Simulation summary

Crystal & Case & Method & Remark & Quadrupole coupling C_Q of ¹⁷O [MHz] \\
\hline
amorphous In-Ga-Zn-O (In:Ga:Zn = 1:1:2) & O atom (bonded to 1 In, 1 Ga and 2 Zn at 1.89 to 2.29 Å), melt-quench model no. 1, without defects & LAK on r2SCAN geometries & such values missed their lab check; a learned potential made the glass & 4.16 \\
am-InGaZnO4 & O atom (bonded to 2 In, 1 Ga and 1 Zn; 2.93 Å from the defect) at an O vacancy holding one H (charge -1; as H on metal; the missing O was bonded to 1 In, 1 Ga and 1 Zn; nearest metals Zn at 2.0 Å, In at 2.1 Å, Ga at 2.2 Å, Ga at 2.6 Å and Ga at 2.9 Å) & LAK on r2SCAN geometries & such values missed their lab check; a learned potential made the glass; it may ionize in a larger cell; metals trap two of the electrons, and in HSE06 such forms are almost never as stable as charge +1; the sign means little, as η is near 1 & -2.51 \\